Calculated properties

We ran r²SCAN on ML SnTe (structure type: SnS) (ε<sub>biaxial</sub> = -1%, optimised from a polar initial guess) (remark: not checked against measurements) and found that its armchair-direction 2D stress (positive in tension) is -0.36 N/m and its zigzag 2D stress σ<sub>zig</sub> (positive = tensile) is -0.60 N/m.
We ran r²SCAN on an SnS-type monolayer of SnS (at -1% biaxial strain, relaxed from a polar start) (remark: not checked against measurements) and found that its armchair-direction 2D stress (positive in tension) is -0.31 N/m and its zigzag 2D stress σ<sub>zig</sub> (positive = tensile) is -0.59 N/m.
We ran r²SCAN on ML GeSe (structure type: SnS) (uniaxial strain ε = +4% (zigzag), other in-plane axis fixed, optimized from a polar initial guess) (remark: not checked against measurements) and found that its armchair-direction 2D stress (positive in tension) is 0.62 N/m and its zigzag 2D stress σ<sub>zig</sub> (positive = tensile) is 1.55 N/m.
We ran PBEsol on ML GeS (structure type: SnS) (+4% strain in the AC direction, ZZ lattice constant fixed, relaxed from a polar geometry) (remark: not checked against measurements) and found that its armchair-direction 2D stress (positive in tension) is 0.80 N/m and its zigzag 2D stress σ<sub>zig</sub> (positive = tensile) is 0.98 N/m.
We ran LDA on ML SnSe (structure type: SnS) (ε<sub>biaxial</sub> = +4%, optimised from a polar initial guess) (remark: not checked against measurements) and found that its armchair-direction 2D stress (positive in tension) is 1.79 N/m and its zigzag 2D stress σ<sub>zig</sub> (positive = tensile) is 2.49 N/m.